When the reaction Ru(cod)* + O* → Ru* + cyclo[CH(O)CH2CH2CHCHCH2CH2CH]* on Ru(0001) (cod: 1,5-cyclooctadiene) is calculated with r2SCAN+rVV10//rev-vdW-DF2 (remark: the same calculation in rev-vdW-DF2 missed its lab check; the saddle is only one stage's, and another may be higher; the barrier may be too low, as DFT didn't follow the whole path; DFT didn't follow the whole path), the barrier height from the separately adsorbed reactants is 2.71 eV.